[r²SCAN+rVV10] antifluorite K2Se: atomization energy per atom = 2.81 eV per atom [experimental value: cohesive energy 2.7 eV per atom (heats of formation)]
[r2SCAN] zinc bromide ZnBr2 in I41/acd: atomization energy per atom = 2.42 eV per atom [experimental value: cohesive energy 162.6 kcal/mol]
[r2SCAN] calcite-type GaBO3 in R-3c: atomization energy per atom = 5.85 eV per atom
[r²SCAN+rVV10] lithium tin arsenide LiSn2As2 in R-3m: atomization energy per atom = 3.24 eV per atom
[diffusion Monte Carlo] 1T-SnSe2 in P-3m1, on the r2SCAN+rVV10 structure: atomization energy per atom = 3.31 eV per atom [experimental value: cohesive energy 3.03 eV per atom (heats of formation)]
[r²SCAN+rVV10] HfPtSn intermetallic in F-43m: atomization energy per atom = 6.51 eV per atom
[r2SCAN] LuNi in Pnma: atomization energy per atom = 4.94 eV per atom
[r²SCAN+rVV10] cesium magnesium tin selenide Cs2MgSn3Se8 in P212121: atomization energy per atom = 3.42 eV per atom